According to r²SCAN+D3(BJ), monoclinic silver gold sulfide (AgAuS2) [C2/m] has a unit-cell parameter a of 7.541 Å, a b of 3.520 Å, a unit cell dimension c of 6.575 Å, a density of 7.656 g/cm3, an average nearest-neighbor distance of 2.390 Å and a β (conventional cell) of 113.5 °. According to PBEsol+U, YOs2 [Fd-3m] has a DOS within ~0.2 eV of E_F of 1.022 states/eV per atom. According to vdW-DF-cx, Fe4O5 [Cmcm] (remark: not the ground state) has a DOS within ~0.4 eV of E_F of 0.890 states/eV per atom, a spin polarization near the Fermi level of -39.66 % and a maximum site-projected spin moment of 3.841 μB. At the r²SCAN0 level, cubic cesium sodium arsenide (CsNa2As) [Fm-3m] shows a volume per atom of 28.1 Å³ per atom. According to r²SCAN, monoclinic Co2CuPtRu2Si6 [Pm] has a volume per atom of 13.9 Å³ per atom. According to LDA, monoclinic GaNCl [C2/m] has an effective mass of electrons of 2.28 mₑ. At the r²SCAN level, orthorhombic W-Zn-Al compound WZnAl2 [Pmm2] shows a formation energy per atom of -0.03 eV/atom. At the PBEsol level, tetragonal Na5Co2S4Br [I4mm] (remark: doubtful) shows an effective mass of electrons of 2.32 mₑ. According to r²SCAN, rhombohedral Ru-Rh-Co compound Ru3RhCo3 [R3m] has a DOS within ~0.2 eV of E_F of 1.002 states/eV per atom, a spin polarization near the Fermi level of -13.22 % and a maximum site-projected spin moment of 2.045 μB. According to PET-OMat-S (machine-learned potential), orthorhombic Ti-Co-Cu compound Ti4CoCu3 [Pmm2] (remark: without LO-TO splitting) has a top zone-centre optical mode of 312 cm⁻¹. At the Stillinger-Weber (force field) level, tetragonal ordered Hg0.8Zn0.2Se0.2Te0.8 [I-4m2] (+1% isotropic strain within the (001) plane) shows a volume per atom of 31.7 Å³ per atom. In the lab, BeTe (F-43m) shows a smallest direct gap of 4.2 eV. At the M06-SX level, trigonal beryllium telluride (BeTe) [P-3m1] shows a calculated lowest direct bandgap of 3.799 eV and a hole conductivity effective mass (directional harmonic mean) of 0.341 mₑ.